Q: What does r²SCAN give for Ti$_3$Rh$_4$Cu in R$\bar{3}$m, No. 166?
A: The N_3d(E$_F$) of Ti in states/(eV·Ti atom) is 0.81, the N_4d(E$_F$) of Rh in states/(eV·Rh atom) is 0.50 and the N_3d(E$_F$) of Cu in states/(eV·Cu atom) is 0.060.

Task: estimate the r²SCAN result for Co$_7$Pd in P$\bar{6}$m2, No. 187.
Answer: interband imaginary permittivity ε″ at 3 eV 14 and interband imaginary permittivity ε″ at 5 eV 5.6

Task: estimate the r²SCAN result for Nd$_4$O$_4$Se$_3$ in Amm2, No. 38.
Answer: average net Bader charge per Nd atom 2.10 e, average net Bader charge per O atom -1.40 e and average net Bader charge per Se atom -0.94 e

Task: estimate the r²SCAN result for UVN$_2$ in Pnma, No. 62.
Answer: magnitude of the U spin magnetic moment with spin-orbit coupling 0.91 Bohr magnetons and magnitude of the V spin magnetic moment with spin-orbit coupling 0.59 Bohr magnetons